DFT results

Q: What does r²SCAN give for BaAu4Al8Si (P4mm)?
A: The ε′(633 nm) is 0.45 and the imaginary part of the dielectric function at 633 nm is 9.3.

Task: estimate the r²SCAN result for TiZr₃ (Imm2).
Answer: ΔH_f 0.06 eV per atom

Task: estimate the r²SCAN result for Ga₄InAu₃Sr₂ (P4̄m2).
Answer: ρλ product along the least favorable axis 26.3 ×10⁻¹⁶ Ω m²

Task: estimate the r2SCAN+rVV10 shifted to the HSE06 gap result for InMgBr₃ (Pnma).
Answer: a-axis refractive index at 589 nm 2.27, real part of the refractive index for E ∥ b at 589 nm 2.30 and n_c(589 nm) 2.20

Task: estimate the HSE result for Ca₄AsPO (I4mm).
Answer: calculated smallest valence-to-conduction band separation at the same k-point 2.25 eV and calculated band-gap energy (incl. SOC) 1.99 eV

Task: estimate the r²SCAN result for In₇Ni₄Ca₃ (C2/m).
Answer: imaginary part of the interband dielectric function at 0.5 eV 94, imaginary part of the interband dielectric function at 0.75 eV 59, imaginary part of the interband dielectric function at 1 eV 42, imaginary part of the interband dielectric function at 1.25 eV 31, imaginary part of the interband dielectric function at 1.5 eV 25 and imaginary part of the interband dielectric function at 2 eV 17

Task: estimate the r²SCAN result for Ca₂TlNaF₈ (Pmmm).
Answer: ΔH_f -3.29 eV per atom

Task: estimate the HSE result for Pb₅PoS₄ (Immm).
Answer: calculated band gap 0.22 eV

Q: What does r²SCAN give for CrB-type NiPr?
A: The ħω_p (intraband, unscreened) is 4.36 eV, the lowest bare plasma energy over all polarisations is 3.21 eV, the first (lowest) plasmon energy is 11.91 eV, the localized surface plasmon resonance quality factor −ε_1/ε_2 at 633 nm is 0.06, the solar absorptance α_s (opaque) is 39 % and the daylight transmittance of a 10 nm film is 18 %.

Q: What does r²SCAN give for SnNi₂Sr (P6₃/mmc)?
A: The ε′(633 nm) is 0.36 and the imaginary part of the dielectric function at 633 nm is 10.

Task: estimate the r2SCAN+rVV10 result for Ag₂SbTe₂Se (Cmc2₁).
Answer: DOS at the Fermi level (SOC included) 0.56 per eV per atom

Q: What does r²SCAN give for Ta₃TiB₈ (P6/mmm)?
A: The N(E_F) is 0.25 per eV per atom.

Q: What does r²SCAN give for AuPt₂B₂ (I4/mmm)?
A: The lightness (L*) is 72, the redness (a*) is -1, the b* is -7 and the CIELAB chroma C* is 7.

Q: What does HSE give for RhAgF₆ (P2₁/c)?
A: The calculated band gap is 1.54 eV.

Q: What does r²SCAN give for NbPd14Zn (P4/mmm)?
A: The ρλ product along the least favorable axis is 14.5 ×10⁻¹⁶ Ω m².

Q: What does r2SCAN+rVV10 give for C₂₂H₁₄O₃ (P1̄)?
A: The effective mass of holes at 8° to the b-axis is 4.6 m0 and the hole effective mass at 13° from [101̄] is 24 m0.

Q: What does r²SCAN give for In₉Ni₂ (P2/m)?
A: The lightness (L*) is 89, the redness (a*) is 0.00, the b* is 0.00 and the CIELAB chroma C* is 0.00.

Q: What does r²SCAN give for Ru₅Cr (Cm)?
A: The Fermi-level DOS projected onto Cr 3d orbitals (per eV per Cr atom) is 0.84 and the Fermi-level DOS projected onto Ru 4d orbitals (per eV per Ru atom) is 0.70.

Task: estimate the r2SCAN+rVV10 result for USc₂Cs₃S₆ (C2/m).
Answer: mean Bader basin volume V_Bader of Cs 33.8 Å^3, mean Bader basin volume V_Bader of Sc 10.7 Å^3, mean Bader basin volume V_Bader of U 21.0 Å^3 and mean Bader basin volume V_Bader of S 30.3 Å^3

Task: estimate the r²SCAN result for the Mössbauer signal from 193Ir nuclei in GaIr₂MgBa₂ (Ibam).
Answer: chemical isomer shift of Ir relative to iridium metal 1.52 mm/s

Q: What does r²SCAN give for RuNiCaB₂ (I4̄m2)?
A: The bulk modulus K is 98 GPa.

Q: What does r²SCAN give for Y2In3Ge3 (Pmmm)?
A: The plasma frequency ω_p is 6.60 eV, the rms band velocity at the Fermi level is 9.08 ×10⁵ m/s, the product of resistivity and mean free path is 11.1 ×10⁻¹⁶ Ω m², the smallest principal plasma frequency is 6.24 eV, the ħω_p (max) is 6.88 eV and the resistivity × MFP along the best axis is 10.2 ×10⁻¹⁶ Ω m².

Task: estimate the r2SCAN+rVV10 result for Y₈P₃Te₃S (R3̄m).
Answer: mean atomic volume 26.3 Å³/atom

Task: estimate the r²SCAN result for V₂CrTe₄ (C2/m).
Answer: distance between the nearest vanadium and tellurium atoms 2.71 Å and distance between the nearest chromium and tellurium atoms 2.77 Å